Calculated properties

amorphous indium gallium oxide with an atomic In:Ga ratio of 1:5, In atom (bonded to 5 O; 3.50 Å from the defect) at an O vacancy holding one H (charge -1; as H on metal; the missing O was bonded to 3 Ga; nearest metals Ga at 1.9 Å, Ga at 2.0 Å, Ga at 2.6 Å, Ga at 3.2 Å and Ga at 3.4 Å) by HSE06 on r2SCAN geometries (remark: such values missed their lab check, which had only other elements; a learned potential made the glass; metals trap two of the electrons, and in HSE06 such forms are almost never as stable as charge +1) → ¹¹⁵In nuclear quadrupole coupling constant (C_Q) -289 MHz
amorphous In-Ga-Zn-O (In:Ga:Zn = 4:1:1), In atom (bonded to 6 O at 2.13 to 2.24 Å), defect-free, quenched sample 3 by LAK on r2SCAN geometries (remark: such values missed their lab check, which had only other elements; a learned potential made the glass; the sign means little, as η is near 1) → ¹¹⁵In nuclear quadrupole coupling constant (C_Q) -64 MHz
amorphous In-Ga-Zn-O (In:Ga:Zn = 2:1:2), In atom (bonded to 4 O; to 5 O without the defect; 2.49 Å from the defect) at an O vacancy holding two H (charge +2; as one H on metal and a hydroxyl; the missing O was bonded to 3 In and 1 Ga; nearest metals Ga at 1.8 Å, In at 2.3 Å, In at 2.5 Å, In at 2.5 Å and Ga at 3.6 Å) by LAK on r2SCAN geometries (remark: such values missed their lab check, which had only other elements; a learned potential made the glass; the sign means little, as η is near 1) → ¹¹⁵In nuclear quadrupole coupling constant (C_Q) -250 MHz
amorphous In-Ga-Zn-O (In:Ga:Zn = 2:2:1), In atom (bonded to 5 O at 2.03 to 2.19 Å), defect-free, quenched sample 5 by LAK on r2SCAN geometries (remark: such values missed their lab check, which had only other elements; a learned potential made the glass) → ¹¹⁵In nuclear quadrupole coupling constant (C_Q) -223 MHz
amorphous In-Ga-Zn-O (In:Ga:Zn = 3:1:2), In atom (bonded to 6 O; 3.94 Å from the defect) at interstitial H (charge -1; as a hydroxyl; nearest metals Ga at 2.5 Å, In at 2.8 Å, Zn at 2.8 Å, Zn at 3.2 Å and Ga at 3.3 Å) by LAK on r2SCAN geometries (remark: such values missed their lab check, which had only other elements; a learned potential made the glass; it may ionize in a larger cell; metals trap two of the electrons, and in HSE06 such forms are almost never as stable as charge +1) → ¹¹⁵In nuclear quadrupole coupling constant (C_Q) 245 MHz
amorphous In-Ga-Zn-O (In:Ga:Zn = 4:2:3), In atom (neighbours O at 2.01, 2.03, 2.11 and 2.11 Å; nearest metal Zn at 3.20 Å; 2.57 Å from the defect) at an O vacancy (charge +2; the missing O was bonded to 2 In and 1 Zn; nearest metals Zn at 2.0 Å, In at 2.4 Å, In at 2.6 Å, In at 3.1 Å and Zn at 3.1 Å) by HSE06 on r2SCAN geometries (remark: such values missed their lab check, which had only other elements; a learned potential made the glass) → ¹¹⁵In nuclear quadrupole coupling constant (C_Q) 345 MHz, electric field gradient asymmetry parameter 0.42
amorphous InGaZnO4 of low density (4.75 g/cm³), In atom (with a share of the trapped electrons; neighbours O at 2.11 and 2.21 Å; nearest metal Zn at 2.66 Å; 2.28 Å from the defect) at an O vacancy holding one H (charge -1; as H on metal; the missing O was bonded to 2 In and 1 Zn; nearest metals Zn at 1.8 Å, In at 2.3 Å, In at 2.3 Å, Ga at 3.2 Å and Ga at 3.7 Å) by LAK on r2SCAN geometries (remark: such values missed their lab check, which had only other elements; a learned potential made the glass; metals trap two of the electrons, and in HSE06 such forms are almost never as stable as charge +1) → ¹¹⁵In nuclear quadrupole coupling constant (C_Q) 385 MHz, electric field gradient asymmetry parameter 0.58
amorphous In-Ga-Zn oxide (In:Ga:Zn = 1:3:2), In atom (bonded to 5 O; 3.84 Å from the defect) at an O vacancy (charge +2; the missing O was bonded to 3 Ga; nearest metals Ga at 1.7 Å, Ga at 1.9 Å, Zn at 3.1 Å, Zn at 3.3 Å and Ga at 3.4 Å) by HSE06 on r2SCAN geometries (remark: such values missed their lab check, which had only other elements; a learned potential made the glass; includes a lasting rearrangement of the glass) → ¹¹⁵In nuclear quadrupole coupling constant (C_Q) -260 MHz